Computed values

Within TASK, Sb on Si's site near the interface of nitrided SiO2 on the polar faces of 4H-SiC (d = 3.1 Å into 4H-SiC, interface 1, 4H-SiC (0001) (Si face)/nitrided SiO2) (remark: one site in one model; shallow levels aren't counted) is found to have a stable charge state in the p-type limit (EF at the top of the 4H-SiC valence band) of 1 e and a stable charge state at the CBM of 4H-SiC of -1 e.